{"compound": "clean Cu(111) surface", "system": "tetrakis(dimethylamido)hafnium adsorbed on a full inhibitor layer of trichloro(propyl)silane (bound by Si(nPr)Cl3 → SiC3H7Cl2* + Cl*; 2.0 per nm²), 1.48 nm² cell", "method": "transition-state theory on optB88-vdW//r²SCAN+rVV10", "remark": "not checked against measurements; with estimated vibrations", "log10 of the molecular desorption rate constant in s⁻¹ at 150 °C": 9.4, "log10 of the molecular desorption rate constant in s⁻¹ at 250 °C": 11.2, "log10 of the molecular desorption rate constant in s⁻¹ at 350 °C": 12.5}
{"compound": "methylated amorphous SiO2 (a model of SiOCH), with 2.8 Si-CH3 and 1.4 OH per nm²", "system": "tricarbonyl(trimethylenemethane)ruthenium adsorbed on a full inhibitor layer of HCOOH (bound by HCOOH + OH* → CHO2* + H2O; 1.4 per nm²), less one molecule per cell,, 1.45 nm² cell", "method": "transition-state theory on r²SCAN+rVV10", "remark": "not checked against measurements; one patch of a glass that a learned potential made; the slab may have a lower form; with estimated vibrations", "log10 of the molecular desorption rate constant in s⁻¹ at 150 °C": 12.5}